At the DFT-r2SCAN level, hexagonal intermetallic LiPd2Ga [P63/mmc, #194] shows an unscreened plasma frequency ωp from the r²SCAN functional of 6.60 eV, a r2SCAN resistivity of a square wire of width 8 nm at 300 K of 15.8 micro-ohm cm, a ρph(77 K) from Ziman's formula with r2SCAN of 1.62 micro-ohm cm, a r2SCAN Drude scattering time τ at 300 K of 13.2 fs, a r2SCAN relative temperature coefficient of the electron-phonon resistivity, d(ln ρ)/dT, at 300 K of 0.354 % per K and a maximum-to-minimum directional resistivity ratio from the r²SCAN functional of 1.85.

At the DFT-r2SCAN level, KHgSbTe3 [Pmn21] shows a mass density of 5.27 g/cm3, a formation energy with respect to competing phases of 11 meV per atom and a cohesive energy of 2.25 eV atom⁻¹.

At the DFT-r2SCAN level, trigonal GdYO2Se [P3m1, #156] shows a formation energy of -3.38 eV atom⁻¹.

At the DFT-r2SCAN level, hexagonal Co3Mn3Ge2Te4 [P-6m2, #187] shows a shear modulus G of 15 GPa and a Young's modulus E of 38 GPa.

At the DFT-r2SCAN level, cubic perovskite CaCoH3 shows a bulk modulus K of 92 GPa.

According to the Bethe-Salpeter equation (on r2SCAN's bands, from G0W0's gap), tetragonal barium hafnium titanium oxide Ba2HfTiO6 [P4/mmm, #123] (gap: G0W0) has a computed first bright exciton energy (based on the G0W0 gap) of 3.49 eV.

According to r2SCAN+rVV10, tetragonal Mg2TeS (101) [I-42d, #122] has an E_surf of 0.70 J/m2.

According to r2SCAN+DMFT at 600 K with a fixed double counting, paramagnetic, with an assumed rate for phonons, cubic titanium vanadium iron silicide Ti5V4Fe15Si8 [F-43m, #216] (double counting: fixed, bands: r2scan, kelvin: 600) has a ρ_DMFT(600 K) of 333 micro-ohm cm and a S (DMFT, 600 K) of -66 uV/K.

According to DFT-r2SCAN, orthorhombic scandium nickel sulfide Sc2NiS [Cmcm, #63] has a computed energy band gap of 0.00 eV.

According to DFT-r2SCAN, Mg2B2O [R-3m] has a formation energy of -1.22 eV atom⁻¹.

According to Boltzmann equation in PET-OMat, on a structure that the potential relaxed and DFT didn't, monoclinic cesium nickel oxide Cs5NiO4 [P21/c, #14] (temperature: 300) has a MLIP-BTE average phonon linewidth normalized by frequency at 300 K of 13.26 %.

At the DFT-r2SCAN level, tetragonal potassium cobalt phosphide KCo2P2 [I4/mmm, #139] shows a formation energy of -0.58 eV atom⁻¹.

According to DFT-r2SCAN, tetragonal intermetallic Hg2In3 [I4/mmm, #139] has an average interband ε2 from 800 to 2500 nm of 29.9, an average 700–1350 nm optical absorption per particle volume for a small spherical nanoparticle in water of 1.5 μm² per μm³ and an average 400–700 nm optical absorption per particle volume for a small spherical nanoparticle in water of 7.1 μm² per μm³.

At the DFT-r2SCAN level, tetragonal intermetallic YZrPd6 [P4/mmm, #123] shows a computed energy band gap of 0.00 eV.

According to r2SCAN+rVV10, MgGa2SiAs4 [P2221] has a volume per atom of 22.9 Å³ per atom.

According to DFT-r2SCAN, CsInHf7O16 [P1] has a volume per atom of 15.2 Å³ per atom.